DFT results

amorphous InGaZnO4 (cooled at 270 K/ps), Ga atom (bonded to 3 O and 1 H; to 4 O without the defect; 1.73 Å from the defect) at an O vacancy holding one H (charge -1; as H on metal; the missing O was bonded to 1 In and 2 Ga; nearest metals Ga at 1.7 Å, Ga at 1.8 Å, In at 2.5 Å, Ga at 3.4 Å and Zn at 3.4 Å) / DFT-r2SCAN (remark: not checked against measurements; a learned potential made the glass; metals trap two of the electrons, and in HSE06 such forms are almost never as stable as charge +1; includes a lasting rearrangement of the glass; without the cell's charged background, about 0.2 eV higher per unit of positive charge; with the core hole its sign may differ) / initial-state Ga 1s core-level binding energy shift relative to the Ga average in the defect-free film 0.21 eV / initial-state ΔBE(Ga 1s) vs. the same atom without the defect -0.07 eV